First-principles data

- Ba3YWAs5 [P-1]: HSE06 net spin moment 0.00 μB/atom
- Zn4In2AsPTe4 [Pmm2]: r2SCAN+rVV10 E_f -0.46 eV atom⁻¹